Ba2Sr3InAl5 (space group P-6m2, hexagonal) by DFT-r2SCAN -> imaginary dielectric function ε2 (interband only) at 3 eV 11, imaginary dielectric function ε2 (interband only) at 5 eV 4.4
Y2Fe2B2C (space group C2/m, monoclinic) by DFT-r2SCAN -> total magnetic moment per atom 0.00 μ_B/atom
LiLuIn2F6 (space group Fm-3m, cubic) by DFT-HSE06 -> calculated Eg^dir 4.00 eV, calculated SOC-corrected band gap 3.98 eV
LaGdO2I2 (space group P4mm, tetragonal) by r²SCAN+rVV10 -> largest local spin moment inside an integration sphere 6.86 Bohr magnetons
Na4(O2)F5 (space group C2/m, monoclinic) by DFT-r2SCAN -> effective mass of holes in the a direction 4.7 m₀, b-axis hole effective mass 7.0 m₀
ZrTa2Mo (space group Immm) by DFT-r2SCAN -> real dielectric function ε1(633 nm) -1.8, ε2 at 633 nm 21
C14H11ErN2O11 (space group P-1, triclinic) by r²SCAN+rVV10 -> 2p orbital population per N atom (occupied states) 3.5, barycentre of the filled part of the N 2p band referenced to the valence band edge Ev -3.73 eV, 1s orbital population per H atom (occupied states) 0.5, barycentre of the filled part of the H 1s band referenced to the valence band edge Ev -6.13 eV, 5d orbital population per Er atom (occupied states) 1.2, barycentre of the filled part of the Er 5d band referenced to the valence band edge Ev -3.27 eV
TiPt6Zn5 (space group C2/m, monoclinic) by DFT-r2SCAN -> density of states at the Fermi level 0.24 per eV per atom
CdReO4I (space group C2/m, monoclinic) by DFT-r2SCAN -> b-axis hole effective mass 1.2 m₀, effective mass of holes in the a direction 5.0 m₀
Ho3FeB7 (space group Cmcm, orthorhombic) by DFT-r2SCAN -> spin polarization P at EF (%, excl. 4f moments) -8
L12-ordered CoNi3 by DFT-r2SCAN -> shortest Co–Ni distance 2.47 Å
Sm2Te3 (space group Pnma) by r²SCAN+rVV10 (remark: 4f levels left out) -> E_hull 0.0 meV atom⁻¹, calculated density 7.23 g/cm^3, ΔEf with SOC -1.703 eV atom⁻¹; vs experimental value: density 7.31 g/cm³ (orthorhombic)